DFT results

When tetragonal CoAg (P4/nmm) is calculated with PBE, the formation energy is 0.22 eV per atom. We ran LDA on Na3OCl (Pm-3m) (+1% biaxial strain in the (001) plane) and found that its static dielectric constant is 16.9.